Compound; Space group; System; Theory; Remark; Result
langasite-type Sr3Al3TaSi2O14; -; -; r2SCAN meta-GGA; -; r2SCAN-BTE phonon thermal conductivity at 300 K, maximised over all directions 3.16 W/mK
wurtz-kesterite Cu2ZnSnS4; -; -; r2SCAN meta-GGA; -; r2SCAN-BTE phonon thermal conductivity at 300 K, maximised over all directions 8.91 W/mK
CaPo; Fm-3m, #225; -; r2SCAN meta-GGA; -; r2SCAN-BTE phonon thermal conductivity at 300 K, maximised over all directions 8.06 W/mK
Ag2NiF6; P2_1/c, #14; temperature: 300; r2SCAN meta-GGA; without scattering by electrons or spins; "r2SCAN-BTE phonon thermal conductivity at 300 K, maximised over all directions 2.30 W/mK; average LTC at 300 K excluding isotope scattering, from r2SCAN Boltzmann transport calculations 1.91 W/mK; aa component of the lattice thermal conductivity tensor at 300 K (BTE with r2SCAN force constants) 2.00 W/mK; κph(300 K) parallel to b from the Peierls–Boltzmann equation at the r²SCAN level 2.02 W/mK; lattice thermal conductivity along the c axis at 300 K (BTE, r2SCAN) 1.67 W/mK"